Computed values

## adsorbate-free Cu(111), etch step CH3Cl(g) → CH3 (on 3 Cu) + Cl (on 3 Cu) (CH3Cl breaking its C-Cl bond), 0.88 nm² cell
rev-vdW-DF2//r2SCAN+rVV10 results
remark: not checked against measurements
binding energy of the reactant on the surface before reaction (negative if bound): -0.30 eV
product energy with respect to the separated reactants: -1.10 eV

## Ge(100)-(2×1):OH,H with one OH and one H per dimer and the OH groups aligned along one side of the row, reaction O-H* + Hf(NMe2)4 → O-Hf(NMe2)3* + HNMe2 (first ligand exchange), 1.28 nm² cell
rev-vdW-DF2//r2SCAN+rVV10 results
remark: not checked against measurements
pre-reaction adsorption energy, negative when bound: -1.11 eV
energy of the separated products relative to the separated reactants: -1.33 eV
pre-desorption reaction energy, from separated reactants to adsorbed products: -2.40 eV
desorption energy of the gas-phase product: 1.07 eV

## wurtzite ZnO(0001) with a bridging hydroxyl coverage of 5.6 OH/nm², reaction O-H* + GaEt3 → O-GaEt2* + C2H6 (first ligand exchange), 1.08 nm² cell
RPBE//r2SCAN+rVV10 results
remark: not checked against measurements; the polar slab has an unscreened field
pre-reaction adsorption energy, negative when bound: 0.04 eV
energy of the separated products relative to the separated reactants: -1.35 eV
reaction energy from separated reactants to separated products, best site found: -1.28 eV
pre-desorption reaction energy, from separated reactants to adsorbed products: -0.96 eV
desorption energy of the gas-phase product: -0.38 eV

## α-cristobalite SiO<sub>2</sub>(101) surface with a single-silanol density of 4.9 nm⁻², reaction O-HfCl3* + tBuOH → O-HfCl2(OtBu)* + HCl (co-reactant's ligand exchange; following O-H* + HfCl4 → O-HfCl3* + HCl; the grafted Hf is bonded to one O and one OH of the surface), 1.63 nm² cell
RPBE//r2SCAN+rVV10 results
remark: not checked against measurements
pre-reaction adsorption energy, negative when bound: -0.05 eV
energy of the separated products relative to the separated reactants: 0.34 eV
reaction energy from separated reactants to separated products, best site found: 0.30 eV
pre-desorption reaction energy, from separated reactants to adsorbed products: 0.44 eV
desorption energy of the gas-phase product: -0.10 eV

## clean Ge(001) 2×1, reaction SiH2Cl2(g) → SiHCl2* + H* (dissociative adsorption; SiHCl2 goes to the Sn atom and H to the Ge atom) at neighbouring atoms of two dimers in one row (bare Ge and bare Sn), 2.56 nm² cell
rev-vdW-DF2//r2SCAN+rVV10 results
remark: not checked against measurements
pre-reaction adsorption energy, negative when bound: -0.33 eV
E<sub>rxn</sub> (product vs. separated reactants): -0.73 eV

## hydroxylated m-HfO<sub>2</sub>(001) with 7.6 bridging OH groups per nm², reaction O-H* + Ti(OiPr)4 → O-Ti(OiPr)3* + iPrOH (first ligand exchange), 1.06 nm² cell
r2SCAN+rVV10 results
remark: not checked against measurements
pre-reaction adsorption energy, negative when bound: -2.52 eV
energy of the separated products relative to the separated reactants: -2.06 eV
reaction energy from separated reactants to separated products, best site found: -2.43 eV
pre-desorption reaction energy, from separated reactants to adsorbed products: -2.72 eV
desorption energy of the gas-phase product: 0.67 eV

## H-terminated Si(001)-(2×1) except at the reaction site, reaction GeH4(g) → GeH3* + H* (dissociative adsorption) at the two atoms of one dimer (bare Ge and bare Ge), 2.36 nm² cell
rev-vdW-DF2//r2SCAN+rVV10 results
remark: not checked against measurements
pre-reaction adsorption energy, negative when bound: -0.30 eV
E<sub>rxn</sub> (product vs. separated reactants): -1.64 eV

## GaAs (001) (clean, c(4x4) alpha phase), reaction PH3(g) → PH2* + H* (dissociative adsorption; PH2 goes to the Ga atom and H to the As atom) at the two atoms of one dimer (bare Ga and bare As), the dimer is the middle one of its block, 1.28 nm² cell
r2SCAN+rVV10 results
remark: not checked against measurements
pre-reaction adsorption energy, negative when bound: -0.80 eV
E<sub>rxn</sub> (product vs. separated reactants): -0.47 eV